Computed values

| Formula | System | Method | Average Sn–O bond distance for coordinated carboxy groups [angstrom] | Mean tin–oxygen distance for coordinated OH⁻ [angstrom] | Average Sn–O distance to the coordinated water molecules [angstrom] | Number of hydrogen bonds donated to outer-sphere water molecules | Number of hydrogen bonds accepted from outer-sphere water molecules |
|---|---|---|---|---|---|---|---|
| Sn(C$_{2}$O$_{4}$)(OH)(H$_{2}$O)⁻ (aq) | seesaw, singlet, ligand bound by 2 carboxyl O; ligand, in any protonation state: oxalate | B3LYP-D4/C-PCM with 12 explicit outer waters | 2.321 | 2.117 | 2.486 | 1 | 7 |